DFT results

Crystal; Symmetry; Case; Functional; Remark; Result
Al₆Cu₂Ru₃Fe; #107; -; PET-OMat-S (machine-learned potential); -; energy of formation -0.50 eV per atom
Zn₂Hg₂CdSe₅; #119; -; GW (G₀W₀@r²SCAN); -; calculated band gap 0.83 eV
Na₂AsF₅; #107; -; HSE06; -; energy of formation -2.41 eV per atom
NaLi2P; R3m; -; PBEsol; "doubtful; without LO-TO splitting"; top optical phonon 474 cm⁻¹
Ga₅RuY; #123; -; MACE-MPA-0 (machine-learned potential); -; bulk modulus 82 GPa
Au₃KCs₂Br₆; #12; -; r2SCAN; -; volume 52.4 Å³ per atom
Tl2HgSiSe4; I-42m; -; DD-RSH-CAM; -; calculated band gap 1.60 eV
In₄KI₅; #87; -; r2SCAN; -; hole mass (harmonic mean over directions) 0.484 m_e
Ga3AlP2As2; R3m; -; r²SCAN+D3(BJ)-ATM; -; calculated band gap 1.63 eV
In₂VNb₅; #139; -; PBEsol; -; lowest optical phonon at the zone centre (negative if imaginary) 87.25 cm⁻¹
NaBaSF; P4/nmm; +2.4% uniaxial strain along [001]; PBEsol; -; "lowest optical phonon at the zone centre (negative if imaginary) 68.27 cm⁻¹; mean electronic relative permittivity 3.801; long-wavelength refractive index (mean over directions) 1.950; birefringence (extraordinary less ordinary index) -0.078"
VAu₃Te₄; #215; -; r2SCAN; doubtful: two programs disagree under PBEsol; energy of formation -0.21 eV per atom